DFT results

Task: estimate the DFT (r2SCAN) result for the (101) surface of tetragonal Cu2Te2Tl (I4/mmm) (7.8 Å slab).
Answer: density of states within about 0.2 eV of the Fermi level 0.389 states/eV per atom

Q: What does PET-OMat-S (machine-learned potential) give for I substituting for Se in trigonal Se (P3221) (1 in 27) (remark: doubtful: it includes the strain energy of another functional's geometry)?
A: The substitution energy is 0.47 eV.

Q: What does PET-OMat-S (machine-learned potential) give for the (001) surface of orthorhombic CrN3Ti2 (Immm) (8.8 Å slab)?
A: The surface energy is 2.36 J/m2.

Q: What does MACE-MPA-0 (machine-learned potential) give for the (11-20) surface of LaYS3 (P3m1) (4.5 Å film)?
A: The surface energy is 0.49 J/m2.

Q: What does hybrid DFT (HSE06) give for the (11-20) surface of trigonal Ge3SSeTe (P3m1) (4.0 Å slab)?
A: The theoretical band gap is 1.49 eV.

Task: estimate the DFT-PBEsol result for YNiAl (P-62m).
Answer: theoretical band gap 0.00 eV

Task: estimate the DFT (LDA) result for tetragonal BLaNNi (P4/nmm).
Answer: energy of formation -1.15 eV/atom

Task: estimate the DFT (r2SCAN) result for a neutral Al antisite on the Cu site (Al_Cu) in chalcopyrite copper aluminum disulfide (I-42d) (calculated in a cell of 32 atoms) (remark: doubtful).
Answer: net spin moment of the cell 0.222 μB and largest spin moment on one atom 0.003 μB